Computed values

Within r2SCAN+D3(BJ), an ultrathin sheet of F8MgO2V2 (C2/m, monoclinic) (1 layer) is found to have an electron affinity of 6.40 eV.
Within DFT-PBEsol, a (100) slab of Co3Ga (I4/mmm, tetragonal) (7.2 Å film) is found to have a net magnetization of 1.02 Bohr magnetons per atom.
A substitutional calcium impurity at the strontium site in Ge3Mg4SnSr2 (C222, orthorhombic) (1 in 6) was studied in DFT-HSE06 (remark: doubtful), where its DOS within ~0.4 eV of EF equals 0.145 states/eV per atom.
A neutral aluminum monovacancy in AlCa6Zn (C2/m, monoclinic) (32-atom cell) was studied in DFT-r2SCAN, where its average outward relaxation of the first-neighbor shell around the defect equals 0.010 angstrom and its maximum host-atom displacement equals 0.062 angstrom.